DFT results

According to DFT-r2SCAN, a (001)-oriented surface of monoclinic NbW2Mo8 [C2/m, #12] (film 11.9 angstroms in thickness) has a surface energy γ of 3.5 J/m^2.
At the DFT-PBEsol level, Sc on the Ca site (Sc_Ca) (next to 6 Ga and 2 Ni) in triclinic Ca3NiGa3 [P-1, #2] (1 in every 12 substituted) (remark: doubtful: it relaxed to a cell whose proportions differ from the given one's by over 8%) shows an electronic density of states near the Fermi level (within about 0.4 eV) of 0.575 states/eV per atom.
At the HSEsol level, hexagonal Fe3Al2Ge [P6_3/mmc, #194] shows a theoretical bandgap energy of 0.0 eV.
At the DFT-r2SCAN level, Sr2Cu6As5 [I4/mmm] shows a lattice constant a of 4.213 Å and a c-axis length of 26.21 Å.